Within DFT (r2SCAN), MnGeO [Cm] is found to have a density of electronic states at εF of 0.25 per eV per atom.